DFT results

Within r2SCAN with HSE06 band edges, interstitial hydrogen (H_i) in ilmenite MgTiO3 is found to have a (0/+1) donor level above the valence band of 4.14 eV and a (0/+1) donor level below the conduction band of 1.17 eV.
Li on Ca's site in SrCa5O6 (C2/m) (site 4h at 0 0.17 0.5) was studied in r2SCAN with HSE06 band edges (remark: further charges may be stable), where its (-1/0) acceptor level above the valence band equals 0.93 eV and its (-1/0) acceptor level below the conduction band equals 4.27 eV.
Within r2SCAN with HSE06 band edges, nitrogen replacing oxygen (N_O) in O11 P2 W2 (Pnma, no. 62) (4c (0.49, 0.25, 0.11)) (remark: further charges may be stable) is found to have a (+2/+3) triple donor level above the valence band of 0.82 eV, a (+2/+3) triple donor level below the conduction band of 3.14 eV, a (+1/+2) double donor level above the valence band of 2.02 eV, a (+1/+2) double donor level below the conduction band of 1.93 eV, a (-1/+1) transition level above the valence band of 2.15 eV and a (-1/+1) transition level below the conduction band of 1.81 eV.
F on O's site in SrGa2Si2O8 (C2/c) (site 8f at 0.14 0.46 0.39) was studied in r2SCAN with HSE06 band edges, where its (-1/+1) transition level above the valence band equals 4.46 eV and its (-1/+1) transition level below the conduction band equals 1.40 eV.
Within r2SCAN with HSE06 band edges, carbon replacing oxygen (C_O) in Mg1 O1 is found to have a (-1/0) acceptor level above the valence band of 3.88 eV, a (-1/0) acceptor level below the conduction band of 2.66 eV, a (-2/-1) double acceptor level above the valence band of 5.12 eV and a (-2/-1) double acceptor level below the conduction band of 1.42 eV.
An oxygen antisite on the selenium site (O_Se) in La2 O2 Se1 (P-3m1, no. 164) was studied in DD-RSH-CAM, where its (-1/0) acceptor level above the valence band equals 3.63 eV and its (-1/0) acceptor level below the conduction band equals 0.30 eV.
Within r2SCAN+rVV10 with HSE06 band edges, a sulfur vacancy (V_S) in ordered BaSe0.8S0.2 (Immm, no. 71) (remark: further charges may be stable) is found to have a (+1/+2) double donor level above the valence band of 1.56 eV, a (+1/+2) double donor level below the conduction band of 1.28 eV, a (0/+1) donor level above the valence band of 2.77 eV and a (0/+1) donor level below the conduction band of 0.07 eV.
Nitrogen replacing tellurium (N_Te) in Cd3 Se1 Te2 (Cc, no. 9) (position 4a, x/a = 0.38, y/b = 0.25, z/c = 0.64) was studied in r2SCAN+rVV10 with HSE06 band edges, where its (-1/0) acceptor level above the valence band equals 0.05 eV and its (-1/0) acceptor level below the conduction band equals 1.42 eV.
Within hybrid DFT (HSE06), sulfur replacing selenium (S_Se) in pyrite-type MgSe2 is found to have a (-1/0) acceptor level above the valence band of 2.25 eV, a (-1/0) acceptor level below the conduction band of 0.39 eV, a (-2/-1) double acceptor level above the valence band of 2.36 eV and a (-2/-1) double acceptor level below the conduction band of 0.27 eV.
A silicon vacancy (V_Si) in ordered ZnSiSb0.5As1.5 (C2, no. 5) was studied in r2SCAN with HSE06 band edges (remark: further charges may be stable), where its (+1/+2) double donor level above the valence band equals 0.00 eV, its (+1/+2) double donor level below the conduction band equals 1.38 eV, its (0/+1) donor level above the valence band equals 0.27 eV, its (0/+1) donor level below the conduction band equals 1.11 eV, its (-2/0) transition level above the valence band equals 0.94 eV and its (-2/0) transition level below the conduction band equals 0.44 eV.
Germanium replacing arsenic (Ge_As) in orpiment (As2S3) (4e (0.38, 0.18, 0.01)) was studied in DD-RSH-CAM, where its (0/+1) donor level above the valence band equals 1.21 eV, its (0/+1) donor level below the conduction band equals 1.82 eV, its (-1/0) acceptor level above the valence band equals 1.37 eV and its (-1/0) acceptor level below the conduction band equals 1.66 eV.
Within r2SCAN+rVV10 with HSE06 band edges, aluminum replacing magnesium (Al_Mg) in Er2MgSe4 spinel (remark: 4f levels left out) is found to have a (0/+1) donor level above the valence band of 2.15 eV and a (0/+1) donor level below the conduction band of 0.03 eV.